* MgTeO4 (P2/c), (110) surface: DFT-r2SCAN E_surf 1.23 J/m^2
* Ta3S4 (P63/m), (21-30) surface: r2SCAN+rVV10 E_surf 1.14 J/m^2
* orthorhombic PrGaO₃ (001) surface: DFT-r2SCAN E_surf 1.48 J/m^2
* Bi3Te2Se2 (C2/m), (10-1) surface: r2SCAN+rVV10 E_surf 0.27 J/m^2
* Cu₂MnTe₃ (031) surface (No. 43): DFT-r2SCAN E_surf 0.24 J/m^2
* LiBaSb (10-12) surface (No. 194): DFT-r2SCAN E_surf 0.58 J/m^2
* Y₆MnBi₂ (10-10) surface (No. 189): DFT-r2SCAN E_surf 0.88 J/m^2
* SrLa₂Te₄ (213) surface (No. 122): r2SCAN+rVV10 E_surf 0.68 J/m^2
* SrGaTaO₅ (001) surface (No. 15): DFT-r2SCAN E_surf 1.29 J/m^2
* Sc₃AgO (001) surface (No. 140): r2SCAN+rVV10 E_surf 1.69 J/m^2
* SiAs₂Te₄ (0001) surface (No. 166): r2SCAN+rVV10 E_surf 0.17 J/m^2
* Zr3TiSn4O12 (Pm), (100) surface: DFT-r2SCAN E_surf 0.68 J/m^2
* HoCd₃Pb (001) surface (No. 74): DFT-r2SCAN E_surf 0.67 J/m^2
* B2 CoBe (100) surface: DFT-r2SCAN E_surf 2.35 J/m^2
* Li₂BaMg₁₀ (113) surface (No. 69): DFT-r2SCAN E_surf 0.70 J/m^2
* BaAg₃Cd₂ (21-31) surface (No. 191): DFT-r2SCAN E_surf 0.70 J/m^2
* Ca₂Pt₂Ge (111) surface (No. 15): DFT-r2SCAN E_surf 1.03 J/m^2
* beta-Y₂Si₂O₇ (111) surface: DFT-r2SCAN E_surf 1.34 J/m^2
* FeB-type HfB (210) surface: DFT-PBEsol E_surf 2.76 J/m^2
* Mn₆FeCo (201) surface (No. 123): DFT-r2SCAN E_surf 1.97 J/m^2
* Ag2HgSnS4 (Pmn21), (010) surface: r2SCAN+rVV10 E_surf 0.31 J/m^2
* KAgO (001) surface (No. 139): DFT-r2SCAN E_surf 0.30 J/m^2
* BaSr3Ti4O12 (P4/mmm), (201) surface: DFT-r2SCAN E_surf 1.28 J/m^2
* NiTiTeO₆ (0001) surface (No. 149): r2SCAN+U (remark: may be polar) E_surf 1.73 J/m^2
* ScMn2Ga5 (I4/mmm), (101) surface: DFT-r2SCAN E_surf 1.21 J/m^2
* AgCuInGaTe₄ (100) surface (No. 82): r2SCAN+rVV10 E_surf 0.71 J/m^2
* B2 RhGa (211) surface: DFT-r2SCAN E_surf 1.49 J/m^2
* Sc4Sb3Te (Cmmm), (010) surface: r2SCAN+rVV10 E_surf 0.70 J/m^2
* HgSc₂O₄ (100) surface (No. 12): DFT-r2SCAN E_surf 0.58 J/m^2
* Li₂EuGeS₄ (101) surface (No. 121): DFT-r2SCAN E_surf 0.61 J/m^2
* Sc₂CI₂ (0001) surface (No. 166): r2SCAN+rVV10 E_surf 0.15 J/m^2
* NaSr3NbO6 (R-3c), (10-10) surface: r2SCAN+rVV10 E_surf 1.31 J/m^2